First-principles data

amorphous form of InGaZnO4, Ga atom (bonded to 5 O; to 6 O without the defect; 2.25 Å from the defect) at an O vacancy (charge 0; the missing O was bonded to 2 In, 1 Ga and 1 Zn; nearest metals In at 1.8 Å, Zn at 1.9 Å, Ga at 2.2 Å, In at 2.7 Å and Zn at 3.2 Å) by LAK on r2SCAN geometries (remark: such values missed their lab check; a learned potential made the glass) → quadrupole coupling C_Q of ⁷¹Ga 20.1 MHz